Computed values

- free-standing (011) slab of polar orthorhombic (Pca21) ZrO2 with 8 cation layers, polar direction [001], 1×2 periodicity, adsorbed F⁻ (positive face) and F substituting for lattice O (negative face), each at 3 per 76 Å² cell: r2SCAN+rVV10 (remark: not checked against measurements; it may have no barrier to the lower form; only metastable) mean bond length in cation layer 7 (counted from the polarization's positive face) 2.141 Å, mean bond length in cation layer 8 (counted from the polarization's positive face) 2.064 Å
- unsupported (011) nanosheet comprising 8 cationic layers of m-Hf0.5Zr0.5O2 (P21/c), ordered in alternate Hf and Zr planes, both in-plane lattice constants strained by -3%, zero adsorbate coverage: r2SCAN+rVV10 (remark: not checked against measurements) mean bond length in cation layer 7 (counted from the face with the higher vacuum level) 2.105 Å, mean bond length in cation layer 8 (counted from the face with the higher vacuum level) 2.055 Å
- free-standing (011) slab of polar orthorhombic (Pca21) HfO2 with 8 cation layers, polar axis along c, 3 HCl adsorbed on each surface per 37 Å² cell: r2SCAN+rVV10 (remark: not checked against measurements; it may have no barrier to the lower form; only metastable) mean bond length in cation layer 7 (counted from the polarization's positive face) 2.159 Å, mean bond length in cation layer 8 (counted from the polarization's positive face) 2.200 Å